{"compound": "Pd₂Si", "space_group": "P6̄2m", "system": "cadmium impurity atoms dissolved, rich limits set by the pure elements or spontaneous vacancies, ignoring other compounds", "method": "PBEsol on r²SCAN geometries", "remark": "not checked against measurements; this route is in doubt", "equilibrium activation energy of diffusion as an interstitial, from its most stable site (Pd-rich) [eV]": 5.80, "equilibrium activation energy of diffusion as an interstitial, from its most stable site (Si-rich) [eV]": 5.02}
{"compound": "hexagonal La2O3", "space_group": "P-3m1", "system": "Hf on La's site next to Y on La's site, charge 0, spin 1/2, about C1 symmetry, nucleus: La with 7 O at 2.37 to 3.11 Å, 3.62 Å from the atom with the most spin", "method": "PBEsol on HSE06 geometries", "remark": "the isotropic part lacks core polarization", "isotropic ¹³⁹La hyperfine coupling a [MHz]": 58.2, "axial ¹³⁹La hyperfine coupling b (A∥ = a + 2b) [MHz]": 7.73}
{"compound": "monoclinic HfO2", "space_group": "P21/c", "system": "W on Hf's site next to interstitial H, charge 0, C1 symmetry, local vibrational mode: the 3rd highest of 3, a bend or wag of H across its bond to W", "method": "PBEsol at r²SCAN's lattice", "harmonic wavenumber [cm-1]": 1011}
{"compound": "oxidation by H₂O₂(aq) combined with F⁻ of the silicon-germanium bond in the SiH(GeH₃)₂-GeH₃ cluster used to model SiGe", "system": "3 further explicit waters, etchant at 1 mol/L, its parts already together, multistep oxidation", "method": "ωB97M-V/C-PCM//B3LYP-D4", "remark": "this method missed its lab check; ωB97M-V's barriers for Ge and SiGe are far above those from measured etch rates", "Gibbs energy barrier at 25 °C (largest rise from the reactants or any minimum reached first) [kJ/mol]": 97.0, "log10 of the Eyring rate per bond in s⁻¹ (25 °C, 1 mol/L of preassociated etchant)": -4.2}
{"compound": "amorphous phase of In-Ga-Zn-O with 1:3:6 cation stoichiometry", "system": "O atom (bonded to 1 In, 1 Ga and 2 Zn at 1.91 to 2.24 Å), defect-free, quenched sample 5", "method": "HSE06 on r²SCAN geometries", "remark": "such values missed their lab check; a learned potential made the glass", "quadrupole coupling C_Q of ¹⁷O [MHz]": -4.19}
{"compound": "reaction AlH3(N(CH3)3)* → AlH3* + N(CH3)3* on Al-terminated γ-TiAl(110) precovered with 8.8 CH3 per nm²", "system": "1.37 nm² cell", "method": "harmonic transition-state theory on RPBE//rev-vdW-DF2", "remark": "the surface itself rearranges; counts from the reactant's rearranged layer; the search may have missed a lower arrangement of the layer; may include a further rebuilding of the surface; the layer is metastable; only an estimate, as no saddle converged; may be too fast, as any rise to the separated fragments isn't counted", "log10 of the reaction probability per collision from the gas (300 °C, if the layer doesn't block it)": -5.2}
{"compound": "second intermediate in the aqueous cleavage of the Si-N bond of Si(OSiH3)(NH2)2-NHSiH3 (a cluster model of silicon oxynitride) by F⁻ with NH4⁺", "system": "3 further explicit waters, etchant at 1 mol/L, its parts already together, associative path; at this point: adduct", "method": "ωB97M-V/SMD//B3LYP-D4", "Si-N Wiberg bond order (bond to the leaving group)": 0.40, "intrinsic atomic orbital charge on the central Si [e]": 1.80, "intrinsic atomic orbital charge on the leaving N [e]": -0.95, "Si-F Wiberg bond order (new bond)": 0.49}
{"compound": "N diffusion along the coincidence interface of Ru(0001) with Ta-terminated WC-type TaN(0001)", "system": "matched at 16:13 surface cells, rotated by 13.9°, TaN strained by 2.2% and 2.2%", "method": "DFT (r2SCAN)", "remark": "this method missed its lab check; an idealized interface", "energy of the substitutional N above the most stable state of N there [eV]": 2.30, "energy of the interstitial N above the most stable state of N there [eV]": 0.00}
{"compound": "clean, 2×1-reconstructed (001) face of silicon", "system": "band of the symmetric Si-H stretch of SiH2 bonded to two Ge (one mode per cell) at the reacting site after the step SiH2(g) → SiH2* (at the two atoms of one dimer (bare Ge and bare Ge)), 2.4 nm² cell", "method": "r²SCAN+rVV10", "remark": "not checked against measurements; the product may have lower forms", "infrared intensity (per cell, field normal to the surface) [km/mol]": 34}
{"compound": "near-interfacial V_Si center in a Si₃N₄-on-Si(001) stack", "system": "1.2 Å into the Si from interface 1, at a site bonded to 2 N + 2 Si", "method": "HISS", "remark": "one site in one model; one charge is only metastable; the defect moves or rebonds away from this site; includes a wider rearrangement of the stack; its rebonding leaves an atom further out short of a bond; the same calculation in HSE06 missed its lab check", "transition level above valence band of Si (-1/-2) [eV]": 1.93}
{"compound": "one V atom on free-standing monolayer 1H-TaS2 with O in place of one S of the upper face", "system": "where it lands from below", "method": "rev-vdW-DF2", "Bader charge of V [e]": 1.02, "Hirshfeld moment of V [μB]": 0.11, "net spin moment [μB]": 0.1, "shortest V-S distance [Å]": 2.17, "shortest V-Ta distance [Å]": 2.82}
{"compound": "β-Ga₂O₃", "system": "Au on the Ga site, octahedral Ga site, neutral, averaged over directions", "method": "HSE06 (partly with r²SCAN force constants) + T-matrix and Boltzmann transport", "remark": "the same calculation in r2SCAN missed its lab check", "threshold defect concentration (lowering the lattice thermal conductivity at 300 K by 10%) [cm⁻³]": 4.5e+19, "threshold defect concentration (lowering the lattice thermal conductivity at 300 K by 50%) [cm⁻³]": 7.5e+20}
{"compound": "rearranged configuration of F- and NH-bearing amorphous Si₃N₄", "system": "one impact of a neutral 25 eV H atom, incident along the normal, on a line that passes 1.77 Å from H 0.7 Å above the top and 1.30 Å from N at the top, slab at 0 K", "method": "r²SCAN molecular dynamics", "remark": "one trajectory, not a mean; a learned potential made the glass", "greatest depth of the H (below the host's highest atom, negative above it) [Å]": 5.07, "closest approach of the projectile to any F atom [Å]": 1.38, "closest approach of the projectile to any H atom [Å]": 1.01, "closest approach of the projectile to any N atom [Å]": 0.66, "closest approach of the projectile to any Si atom [Å]": 0.82}
{"compound": "a Si dangling bond (backed by three Si) near the interface of HfO2 on Si(001)", "system": "0.7 Å into the Si from interface 2, the lower (001) face of Si against HfO2, total charge 0, reaction: among the atoms of Si-H + HCl, a step that breaks Si-H, O-H and Hf-Cl and forms Si-Cl, Hf-Cl, Hf-H and H-H", "method": "DFT (r2SCAN)", "remark": "one path at one site in one model; not checked against measurements", "energy of the initial state relative to the neutral passivated site alone and HCl in the gas [eV]": -0.34, "energy of the final state relative to the neutral passivated site alone and HCl in the gas [eV]": -0.50}
{"compound": "H at the Σ5 (210)[001] symmetric tilt grain boundary in bcc W", "system": "1.11 solute atoms per nm²", "method": "DFT-PBEsol", "remark": "the same calculation in r2SCAN missed its lab check", "segregation energy from its most stable site in bulk W (negative if bound) (most stable site) [eV]": -1.05}
{"compound": "shorted capacitor of polar (Pca21) Hf0.5Zr0.5O2 (001) on Ti-ended TiN(111) and under Al(111)", "system": "8 cation planes thick, ordered alloy, rock-salt TiN and fcc Al strained to fit the film, abrupt single-domain model, polarization counted from cubic fluorite, at the bottom electrode", "method": "PBEsol on r²SCAN+rVV10 geometries", "remark": "the same calculation in r2SCAN+rVV10 missed its lab check; the top electrode is strained by up to 6.9%; an electrode reconstructed; includes any change in the interface's bonding", "change in the electron barrier on polarization switching (pointing away from the electrode minus toward it) [eV]": 0.56}
{"compound": "SiH₃CH₃(ads) → CH₃(ads) + SiH₃(ads) on the Si-terminated (111) surface of CoSi₂ at a CH₂CHCH₂ precoverage of 6.3 nm⁻²", "system": "1.12 nm² cell", "method": "rev-vdW-DF2", "remark": "this method missed its lab check on clean surfaces' barriers; the barrier may be too high, as the path starts above the reactants' lowest state; a structure isn't fully relaxed; the surface itself rearranges; the layer rearranges into a higher form than its reference, and a lower one may exist; the search may have missed a lower arrangement of the layer; the barrier may be too low, as DFT didn't follow the whole path", "energy of the transition state relative to the gas-phase reactant [eV]": 2.97}
{"compound": "vapor-phase conversion of SiF₄ and SiCl₃ into SiF₃ and SiCl₃F by an abstraction mechanism", "method": "r²SCAN-D4//ωB97X-D3(BJ)", "remark": "the same calculation in ωB97M-V missed its lab check on activation energies", "activation enthalpy at 298 K (from separated reactants, doublet path) [kJ/mol]": 114.1}
{"compound": "ZnGaInO₄", "space_group": "P2/m", "system": "defect pair of a Ga vacancy defect and Si on the Ga site, with its cations ordered, net spin 1 μB at charge +1 and 0 μB at charge 0", "method": "DD-r²SCAN", "remark": "one charge is never the lowest (negative U); such values missed their lab check", "relaxation energy (charge +1, from the geometry of charge 0) [eV]": 1.50, "Huang Rhys factor (charge +1, from the geometry of charge 0)": 47, "effective phonon energy (charge +1, along the +1/0 configuration coordinate) [meV]": 29, "relaxation energy (charge 0, from the geometry of charge +1) [eV]": 1.63, "Huang Rhys factor (charge 0, from the geometry of charge +1)": 51, "effective phonon energy (charge 0, along the +1/0 configuration coordinate) [meV]": 29}
{"compound": "amorphous In-Ga oxide (In:Ga = 2:1)", "system": "In atom (with a share of the trapped electrons; neighbours O at 2.14, 2.24 and 2.30 Å; H at 2.10 Å; nearest metal Ga at 2.62 Å; 1.52 Å from the defect) at an O vacancy holding one H (charge -1; as H on metal; the missing O was bonded to 1 In and 2 Ga; nearest metals In at 1.5 Å, Ga at 2.1 Å, Ga at 2.1 Å, In at 3.2 Å and Ga at 3.4 Å)", "method": "DFT (r2SCAN)", "remark": "not checked against measurements; a learned potential made the glass; the structure isn't a minimum in HSE06; it may ionize in a larger cell; metals trap two of the electrons, and in HSE06 such forms are almost never as stable as charge +1; without the cell's charged background, about 0.2 eV higher per unit of positive charge; with the core hole its sign may differ", "initial-state In 1s binding-energy shift (relative to its element's mean in the defect-free film) [eV]": 0.29, "initial-state In 1s binding-energy shift (relative to the same atom without the defect) [eV]": -0.09}
{"compound": "the gas-phase reaction Cu(acac)(PF3) → Cu(acac) + PF3", "system": "acac: acetylacetonato", "method": "a collision-limit estimate on CCSD(T)//PBE0-D3(BJ)", "remark": "not checked against measurements", "log10 of an upper bound on the high-pressure rate constant in s⁻¹ (200 °C)": 3.1, "log10 of an upper bound on the high-pressure rate constant in s⁻¹ (300 °C)": 5.7, "log10 of an upper bound on the high-pressure rate constant in s⁻¹ (400 °C)": 7.6}
{"compound": "an O vacancy with added NH near the interface of SiO2 on Si0.5Ge0.5(001) strained to Si", "system": "0.3 Å into the Si0.5Ge0.5 from interface 1", "method": "HISS", "remark": "one site in one model; one charge is only metastable; the passivant doesn't stay bonded at the defect; its rebonding leaves an atom further out short of a bond; the same calculation in HSE06 missed its lab check", "transition level above valence band of Si0.5Ge0.5 (0/-1) [eV]": 3.76, "transition level above valence band of Si0.5Ge0.5 (0/-2) [eV]": 2.35}
{"compound": "amorphous In-Ga-O with In:Ga = 1:1", "system": "In atom (bonded to 6 O; 3.89 Å from the defect) at an O vacancy with one H 2.5 Å away (charge -1; as H on metal; the missing O was bonded to 3 In; the metals nearest to the vacant site are In at 1.6 Å, In at 1.9 Å, In at 2.2 Å, Ga at 3.2 Å and In at 3.5 Å)", "method": "LAK on r²SCAN geometries", "remark": "such values missed their lab check, which had only other elements; a learned potential made the glass; metals trap two of the electrons, and in HSE06 such forms are almost never as stable as charge +1", "quadrupole coupling C_Q of ¹¹⁵In [MHz]": -170}
{"compound": "the reaction AlH(CH3)2* → Al(CH3)2* + H* on Al-terminated θ-CuAl2(001) precovered with 2.2 dmap per nm²", "system": "1.83 nm² cell, dmap: 1-dimethylamino-2-propoxide", "method": "rev-vdW-DF2", "remark": "this method missed its lab check on clean surfaces' barriers; the layer rearranges into a higher form than its reference, and a lower one may exist; the surface itself rearranges", "activation barrier from the adsorbed reactant [eV]": 0.53}